[r2SCAN+rVV10] Cr2Ga2SeS5 (space group Cm), spins antiparallel between neighbouring (001) planes: net magnetic moment μ = 0.00 μB/atom
[PBEsol] YLuCr2O8 (space group I-4m2), ferromagnetic: net magnetic moment μ = 0.17 μB/atom
[PBEsol] YFeNi4 (space group F-43m): net magnetic moment μ = 0.75 μB/atom [experiment: YFeNi4 (P6/mmm): saturation moment per atom = 0.597 μB]
[r2SCAN] Co3Pd5 (space group P4/mmm), +3% (001) biaxial strain, out-of-plane dimension fixed: net magnetic moment μ = 0.98 μB/atom
[PBEsol] CoCuAuAgSn4 (space group Cm): net magnetic moment μ = 0.02 μB/atom
[LDA] MnCoZn2 (space group I4/mmm): net magnetic moment μ = 1.00 μB/atom
[PBEsol] CsTlRuF6 (space group F-43m): net magnetic moment μ = 0.22 μB/atom
[HSE06] Mg3HfTi2Ag6 (space group Cmmm), uniaxial ε_[100] = +2%, ε_⊥ = 0: net magnetic moment μ = 0.28 μB/atom
[r2SCAN] EuCoZn3 (space group Pm-3m), P = 15 GPa: net magnetic moment μ = 1.33 μB/atom
[LDA] TiNb2Mn3 (space group P4/mmm), under uniaxial strain of +3.6% in the [001] direction: net magnetic moment μ = 0.00 μB/atom
[LDA] Cs2IrF6 (space group P-3m1): net magnetic moment μ = 0.11 μB/atom
[TPSS] TaNbCo4Al2 (space group P4/mmm): net magnetic moment μ = 0.50 μB/atom